According to optB88-vdW//r2SCAN+rVV10, bis(ethylcyclopentadienyl)ruthenium adsorbed on a full inhibitor layer of aniline (bound by aniline → C6H6N* + ½ H2; 3.9 per nm²) on Mo(110) with a (2×1) overlayer of 0.5 ML O in threefold hollow sites (1.82 nm² surface unit cell) (remark: not checked against measurements) has a molecular ΔE_ads (negative for binding) of -0.86 eV.
At the transition-state theory on rev-vdW-DF2//r2SCAN+rVV10 level, the reaction O-H* + HfCp(NMe2)3 → O-Hf(NMe2)3* + CpH (HfCp(NMe2)3 = (cyclopentadienyl)tris(dimethylamido)hafnium) on (-111) facet of monoclinic HfO2 bearing 2.3 terminal and 2.3 bridging hydroxyl (OH) groups per square nanometer (A = 1.31 nm², P = 10 Pa) (remark: this method missed its lab check on sticking probabilities; a lower path may exist; with estimated vibrations) shows a decadic logarithm of the rate coefficient in s⁻¹ for reaction out of the adsorbed state at 250 °C of 5.4.
According to r2SCAN+rVV10, the reaction C10H23Si* + H2 → C10H24Si + H* at a full inhibitor layer of (dimethylamino)dimethyl(octyl)silane (bound by SiMe2(nOct)(NMe2) + H* → SiC10H23* + C2H7N; 2.7 per nm²) on amorphous Al2O3 with 7.2 OH per nm² (1.11 nm² cell) (remark: this method missed its lab check on layers' densities and losses; a lower path may exist; crowded by its periodic images; one patch of a glass that a learned potential made; the slab has a lower form) has an apparent activation energy relative to the separated reactants of 2.25 eV.
At the transition-state theory on r2SCAN+rVV10 level, the reaction [C4H12NSi]* + Mo(PhEt)2 → [C4H12NSi]Mo(PhEt)* + PhEt (Mo(PhEt)2 = bis(ethylbenzene)molybdenum) at a full inhibitor layer of bis(dimethylamino)dimethylsilane (bound by SiMe2(NMe2)2 + H* → SiC4H12N* + C2H7N; 2.1 per nm²) on amorphous SiO2 surface with an OH density of 4.1 nm⁻² (A = 1.45 nm², P = 10 Pa) (remark: not checked against measurements; from a constrained structure, not a true saddle; one patch of a glass that a learned potential made; the slab has a lower form; with estimated vibrations) shows a log10 of the reactive sticking probability at 250 °C of -18.6.